Computed values

At the r²SCAN+rVV10 level, F adatom on a bare Al(111) slab (at an adsorbate coverage of 0.91 per square nanometre) shows an adsorption-induced work function change of 0.39 eV and a magnitude of the net Hirshfeld spin moment on the adsorbate of 0.00 Bohr magnetons.
At the DFT (PBEsol) level, germanium oxide (GeO2) in No. 141 (remark: the same calculation in r2SCAN+rVV10 missed its lab check) shows an εs (at 0 K) of 11.9.
At the r²SCAN+rVV10 level, Rh_2 adsorbed on O-for-N substituted TiN(111) (the next N layer fully replaced by O) (remark: an idealized termination; this method missed its lab check; reactions weren't searched for, so a lower one may exist) shows a relative energy of the surface-bond-cleaving geometry versus the lowest-lying intact geometry of -0.65 eV.
At the LAK on r²SCAN geometries level, an O atom (bonded to 1 In and 2 Zn; 2.82 Å from the defect) at an O vacancy holding two H (charge 0; as two H on metals; the missing O was bonded to 2 In and 1 Zn; nearest metals Zn at 1.9 Å, In at 2.0 Å, In at 2.1 Å, In at 3.1 Å and In at 3.4 Å) in amorphous In-Zn-O with In:Zn = 1:1 (remark: such values missed their lab check; a learned potential made the glass; includes a lasting rearrangement of the glass) shows a NQCC C_Q for ¹⁷O of 3.39 MHz.
At the r²SCAN+rVV10//rev-vdW-DF2 level, SiH2I adsorbed on Ru/Si-terminated CsCl-type RuSi(110) (remark: the same calculation in rev-vdW-DF2 missed its lab check) shows a formation energy E_f with respect to gaseous SiH4, HI and H2 of -2.42 eV.
At the HSE06 on r²SCAN geometries level, an O atom (bonded to 2 In and 1 Ga; 3.11 Å from the defect) at an O vacancy holding two H (charge +2; as one H on metal and a hydroxyl; the missing O was bonded to 2 In and 2 Ga; nearest metals Ga at 1.8 Å, Ga at 2.2 Å, In at 2.4 Å, In at 2.5 Å and Zn at 3.5 Å) in amorphous In-Ga-Zn-O (In:Ga:Zn = 4:2:3) (remark: such values missed their lab check; a learned potential made the glass; the sign means little, as η is near 1) shows a NQCC C_Q for ¹⁷O of -2.44 MHz.
At the DFT-LDA level, wz-GaN:Zn,Hf with 8.33% Zn and 8.33% Hf as percentages of all cation sites (fully relaxed, single Ga40Zn4Hf4N48 SQS, single domain) (remark: not checked against measurements) shows a second-order elastic constant C11 of 332 GPa, a second-order elastic constant C12 of 141 GPa, a second-order elastic constant C13 of 112 GPa, a second-order elastic constant C33 of 340 GPa and a second-order elastic constant C44 of 84 GPa.
According to r²SCAN+rVV10, a shorted capacitor of tetragonal (P4mm) PbTiO3 (001) between Pt(001) electrodes (17 cation planes thick, ending in TiO2, fcc Pt strained to fit the film, abrupt single-domain model, with Sn in place of all the outermost cations at its top interface) (remark: not checked against measurements; carriers spilled into the film in r2SCAN+rVV10, so barriers and fields reflect a pinned band edge, not the interface) has a Δ[(φn,top + φn,bottom)/2] between polarization states (up − down) of 1.25 eV and a top-electrode voltage that equalises the energies of the two polarisation states (to first order) of 0.96 V.
According to r²SCAN+rVV10, an antiparallel bilayer of CdI2-type PbCl2 on InSe sliding from AbbA BaC to AbbA CbA stacking (sites lettered from the bottom, anions in capitals, strained to a common lattice) (remark: not checked against measurements) has a unit cell length a of 4.071 Å, an in-plane strain εxx = εyy of the InSe layer of 1.64 %, a biaxial strain of the CdI2-type PbCl2 layer of -5.37 %, a change in electrostatic potential difference across the slab (vacuum above minus vacuum below) of 31.6 mV, a 2D ferroelectric polarization (half the magnitude of the out-of-plane dipole change per area on switching) of 0.140 pC/m and an interlayer binding energy (in AbbA BaC stacking) of 12.23 meV/Å².
According to r²SCAN+rVV10, 2H-MoSe2 (monolayer, free-standing), defect: V_Se has a stable charge state at midgap Fermi level of 0.00 e.
At the LAK + Landauer transport level, the metal-to-metal interface of bcc Mo(110) with an interfacial H dose of 12.5 × 10¹⁴ at/cm² (written bottom/top, parallel close-packed rows) (remark: the same calculation in r2SCAN missed its lab check on sharp joins of pure metals; an idealized interface) shows a RA of 0.385 fΩ m², an average electron reflection coefficient of 30.1 % and a Landauer G/A of 0.7810 ×10¹⁵ S/m².
At the transition-state theory on optB88-vdW//r²SCAN+rVV10 (no better than guessing on published processes) level, the initial uptake of MoO2Cl2 after the inhibitor methanesulfonic acid (100 Pa; a layer with a one-molecule gap in each cell wherever it stays) on bare Mo(110) versus amorphous Si3N4 with 4.3 NH2 and 4.3 NH per nm² (precursor at 10 Pa) (remark: r2SCAN+rVV10 missed its lab check on sticking probabilities; first steps on ideal surfaces, not a film's selectivity; one patch of a glass that a learned potential made; the limits are for a further step that takes 1 s or no time; the slab has a lower form; this approach missed its lab check on selectivity; uptake on Mo(110) is rough; uptake on Si3N4 may be too high) shows a lower limit of log_10[R_uptake(Mo(110))/R_uptake(Si3N4)] at 250 °C of -2.7, a lower limit of log_10[R_uptake(Mo(110))/R_uptake(Si3N4)] at 400 °C of -5.0, a lower limit of log_10[R_uptake(Mo(110))/R_uptake(Si3N4)] at 550 °C of -6.5, an upper limit of the common logarithm of the uptake rate on Mo(110) divided by that on Si3N4, 250 °C of 9.2, an upper limit of the common logarithm of the uptake rate on Mo(110) divided by that on Si3N4, 400 °C of 7.5 and an upper limit of the common logarithm of the uptake rate on Mo(110) divided by that on Si3N4, 550 °C of 6.2.